Simulation summary

crystal  symmetry  case  theory  d(S–N) at the defect (72-atom host supercell, 1 k-point) [Å]
wurtzite AlN  P63mc  S on N's site next to interstitial N, charge 0, Cs symmetry  PBEsol at r²SCAN's lattice  1.695